First-principles data

revPBE+D3(BJ) gives SrGaSi (Pmma) (1 + 1 superlattice) (remark: doubtful: it includes the strain energy of another functional's geometry) a ΔEf of -0.46 eV per atom.